* 4H-SiC (P63mc), Be on Si's site next to interstitial F, 4H polytype, charge 0, spin 1/2, on the hexagonal site of Si, about Cs symmetry, nucleus: Si with 4 C at 1.85 to 1.91 Å, 1.85 Å from the atom with the most spin, mean of 2 alike: DD-PBE0 on HSE06 geometries (remark: the isotropic part lacks core polarization) isotropic ²⁹Si hyperfine coupling a 27.2 MHz, axial ²⁹Si hyperfine coupling b (A∥ = a + 2b) 0.42 MHz